DFT results

rhombohedral Sn3Te4 (R-3m) was studied in r²SCAN+rVV10, where its highest phonon frequency ω_max equals 167 1/cm, its arithmetic mean of the phonon frequencies equals 89 1/cm, its first-moment Debye temperature equals 171 K, its maximum phonon gap equals 12 1/cm, its vibrational zero-point energy equals 16.5 meV atom⁻¹ and its specific heat cv at 298 K equals 0.198 J/g·K.